First-principles data

When a single Mo adatom on Mo(110) with 25% of the surface-layer atoms replaced by Zn is calculated with r2SCAN+rVV10 (remark: the added element's arrangement is assumed), the shortest interatomic distance to Mo at the equilibrium adsorption site (lowest in energy) is 2.37 Å, the height above the topmost atom of the clean surface at the most stable adsorption site is 1.58 Å, the Bader charge at the lowest-energy site is -0.09 e and the adatom spin moment magnitude (Hirshfeld) at the preferred adsorption site is 0.00 μB.
We ran r2SCAN+rVV10 on an isolated Mo adatom on 2 ML of pseudomorphic Mo on W(110) (remark: the added element's arrangement is assumed) and found that its shortest interatomic distance to Mo at the equilibrium adsorption site (lowest in energy) is 2.38 Å, its height above the topmost atom of the clean surface at the most stable adsorption site is 1.80 Å, its Bader charge at the lowest-energy site is -0.12 e and its adatom spin moment magnitude (Hirshfeld) at the preferred adsorption site is 0.00 μB.